DFT results

r2SCAN+rVV10 predicts that Mn3PtNi4 (Cmmm) has a density of states within about 0.4 eV of the Fermi level of 0.692 states/eV per atom, a spin polarisation near the Fermi level of -27.15 % and a largest spin moment on one atom of 3.810 μB.
HSE gives a neutral P vacancy (site 1 of 4) in Al4P3As (Amm2) (32-atom cell, from the pure elements) (remark: doubtful: it includes the strain energy of another functional's geometry) a defect formation energy of 4.70 eV.
r2SCAN+SOC predicts that TiNb2Mo3 (Cmm2) has a density of states within about 0.2 eV of the Fermi level of 0.964 states/eV per atom.
HSE predicts that a neutral C interstitial (C_i) in Ta2NbWCo8 (P3m1) (36-atom cell) has a density of states within about 0.4 eV of the Fermi level of 0.412 states/eV per atom, a spin polarisation near the Fermi level of 16.86 %, a net spin moment of the cell of 50.74 μB and a largest spin moment on one atom of 2.201 μB.
HSE gives YGaAl6N8 (P-42m) a calculated widest gap near the Fermi level of 3.957 eV and a calculated gap between filled and empty levels of 3.957 eV.
r2SCAN+SOC gives the Ba2Mn3As2O2(100) surface (I4/mmm) (3.9 Å film) (remark: not the ground state; doubtful: it includes the strain energy of another functional's geometry) a surface energy of 0.73 J/m².
r²SCAN gives the BaPt(11-20) surface (P63/mmc) (12.5 Å film) a calculated band gap of 0.00 eV.
rev-vdW-DF2 predicts that W3S4Te2 (Cm) has a hole mass (harmonic mean over directions) of 0.824 m_e.